DFT results

Ni3PdAg (#15)
functional: BLYP
net magnetization: 0.37 μB/atom

FeCu4S4 (I-42m), at 4.5 GPa
functional: HSE
net magnetization: 0.44 μB/atom

MgScAgNi (#216), on the lattice of MgScPdNi
functional: r2SCAN+rVV10
net magnetization: 0.00 μB/atom

MnRuNiAl (#216), +2.25% uniaxial strain along [001]
functional: WC
net magnetization: 0.99 μB/atom